DFT results

At the DFT (PBEsol) level, rhombohedral vanadium silicide V$_{5}$Si (R$\bar{3}$m) shows a ρ$_{calc}$ of 5.999 g/cm3, a mean NN distance of 2.498 Å, an a-axis lattice constant of 4.683 Å, a c lattice constant of 12.36 Å and a mean distance between the V site and its first-shell neighbors of 2.671 Å.
According to r2SCAN+rVV10, tetragonal Fe-Rh-In compound FeRh$_{2}$In (P4/mmm) (uniaxial strain ∥ [100]: -3%) has a V/N of 14.7 A^3/atom.
According to DFT (r2SCAN), Sn4GeTe5 (R-3m) has a ΔH$_{f}$ of -0.20 eV atom⁻¹.
At the SevenNet-l3i5 (machine-learned potential) level, LaInF6 (Fm-3m) shows a V/N of 21.8 A^3/atom.
According to DFT-LDA, rhombohedral scandium gold oxide ScAuO$_{2}$ (R$\bar{3}$m) has a bulk elastic modulus of 165 GPa.
According to B1WC, monoclinic strontium calcium telluride SrCa$_{5}$Te$_{6}$ (C2/m) has a calculated electronic band gap of 2.30 eV.
According to MACE-MPA-0 (machine-learned potential), tetragonal BiSeO (I4/mmm) (at 6 GPa) has a V/N of 19.8 A^3/atom.
According to SCAN, orthorhombic Na$_{3}$Li$_{3}$TePo$_{2}$ (Imm2) has a V/N of 29.0 A^3/atom.
At the DFT (r2SCAN) level, orthorhombic Y-Ni-Al compound YNi$_{4}$Al (Cmmm) shows an electron-phonon resistivity at 300 K of 13.0 μΩ-cm.
At the r2SCAN+D3(BJ) level, ClF (P21/c) shows a min. optical phonon freq. at Γ (imag. as negative) of 52.23 1/cm.
According to DFT (PBEsol), tetragonal Sr-Ca-La-Ni compound SrCa$_{2}$LaNi (P4/mmm) has a V/N of 34.7 A^3/atom.
According to DFT (r2SCAN), hexagonal Au-Al compound Au$_{2}$Al (P6$_{3}$/mmc) (remark: doubtful: it relaxed to a cell whose proportions differ from the given one's by over 8%) has a min. optical phonon freq. at Γ (imag. as negative) of 52.87 1/cm.
According to DFT (PBEsol), AgBi2AsS2 (I-4m2) (at 1 GPa) has a min. optical phonon freq. at Γ (imag. as negative) of 14.25 1/cm.
According to hybrid DFT (HSE06), tetragonal LaAs$_{2}$O$_{4}$Br (P4/mmm) has a V/N of 15.5 A^3/atom.
At the DFT (r2SCAN) level, monoclinic La-Zn-Al compound LaZnAl (C2/m) shows a V/N of 23.5 A^3/atom.
At the HSE12 level, rhombohedral vanadium iron fluoride VFeF$_{6}$ (R$\bar{3}$) (under biaxial strain of +2% in the (0001) plane, other dimensions fixed) (remark: doubtful: the cell's symmetry or starting geometry may have kept it from a lower structure) shows a calculated electronic band gap of 3.26 eV.
At the SOGGA11 level, trigonal indium aluminum nitride InAl$_{2}$N$_{3}$ (P3m1) (at 4.5 GPa) shows a V/N of 11.7 A^3/atom.
At the PET-OMAD-S (machine-learned potential) level, tetragonal iridium platinum germanide Ir$_{3}$PtGe$_{4}$ (P4/mmm) shows a C$_{44}$ of 1.24 GPa and a VRH Poisson's ratio of 0.466.
According to PET-OMAD-S (machine-learned potential), cubic magnesium indium nitride Mg$_{6}$In$_{2}$N (Fm$\bar{3}$m) has a V/N of 19.1 A^3/atom.
At the SG4 level, WMoRuPt (Ama2) (on the lattice of NbMoRuPt) shows a density of states N(E) averaged over approximately E$_{F}$ ± 0.2 eV of 0.744 states/eV per atom.
At the MACE-MPA-0 (machine-learned potential) level, orthorhombic MgHg$_{3}$S$_{3}$Te (Pmn2$_{1}$) (remark: without LO-TO splitting) shows a highest optical phonon frequency at Γ of 281 1/cm.
According to DFT (PBEsol), tetragonal Al$_{2}$GeTe (I$\bar{4}$2d) has a min. optical phonon freq. at Γ (imag. as negative) of 65.89 1/cm.
According to MACE-MPA-0 (machine-learned potential), monoclinic actinium lanthanum thallium sulfide AcLaTl$_{2}$S$_{4}$ (P2/m) has a Voigt–Reuss–Hill shear modulus of 18.86 GPa, a VRH Young's modulus of 48.37 GPa, a Γ-point frequency of the computational cell's topmost phonon branch of 242.3 1/cm, a VRH Poisson's ratio of 0.283, a polycrystalline longitudinal sound velocity of 3.202 km/s and an isotropic aggregate V$_{S}$ of 1.763 km/s.
According to r2SCAN-L, GePtO4 (I41md) has a V/N of 10.3 A^3/atom.